SevenNet-l3i5 (machine-learned potential) gives BaRu2O6 (P-31m, No. 162) (remark: without LO-TO splitting) a top zone-centre optical mode of 594 1/cm. GGA-PBEsol predicts that CaThF6 (Fm-3m, No. 225) has an average volume per atom of 22.4 A^3/atom. PBEsol+D3 gives In2TeSe (R3m, No. 160) (remark: without LO-TO splitting) a top zone-centre optical mode of 221 1/cm. HSEsol predicts that MgPd2Cd3 (P6/mmm, No. 191) has an elastic stiffness coefficient c33 of 190.6 GPa, an elastic stiffness coefficient c44 of 36.68 GPa, a Poisson's ratio ν_H in the Hill approximation of 0.355, a polycrystalline longitudinal elastic wave velocity v_l of 3.951 km/s, a polycrystalline transverse sound velocity of 1.871 km/s and a Debye temperature derived from elastic moduli of 232.2 K. r²SCAN predicts that Ca2HfZrSbP3 (Pm) has an average volume per atom of 22.8 A^3/atom. PET-OMat-S (machine-learned potential) predicts that In5GaP5As (P3m1, No. 156) (biaxial ε_∥ = -1%, (11-20) plane) has an average volume per atom of 25.7 A^3/atom. TASK gives LiBaScAs2 (I-4m2, No. 119) a hole effective mass (harmonic mean over directions) of 0.704 m₀. MACE-MPA-0 (machine-learned potential) gives LuYBi2 (C2/m) a frequency of the highest optical mode at Γ in the computed cell of 143.0 1/cm. HSE predicts that TaNb3P3N (Cm, No. 8) has a calculated bandgap energy of 0.00 eV. TASK gives Ti8Fe2ZnCd (I4/mmm, No. 139) (uniaxially strained by -0.75% along [001]) a density of states within about 0.4 eV of the Fermi energy of 0.611 states/eV per atom. PBEsol+D3 predicts that K2FCl (R-3m, No. 166) has an average volume per atom of 23.6 A^3/atom. HSE03 gives ScCo2Hf (Fm-3m, No. 225) a density of states within about 0.2 eV of the Fermi energy of 0.391 states/eV per atom, a spin polarization near the Fermi level of 37.25 % and a maximum spin magnetic moment on a single atom of 1.511 μB. r²SCAN gives Mg2CdS3 (Cc) (remark: without LO-TO splitting) a top zone-centre optical mode of 349 1/cm. SevenNet-0 (machine-learned potential) gives TaTiFe4 (F-43m, No. 216) a bulk modulus K of 139 GPa. GGA-PBEsol gives RbLaPbF6 (P3, No. 143) (using the CsLaPbF6 cell parameters) a lowest zone-center optical phonon frequency (negative if imaginary) of 29.07 1/cm, an ε_∞ (isotropic average) of 2.875, a long-wavelength index of refraction (isotropic average) of 1.696 and a Δn (n_e − n_o) of 0.030. r²SCAN predicts that Sr2CaO3 (P-3m1, No. 164) has an average volume per atom of 16.1 A^3/atom.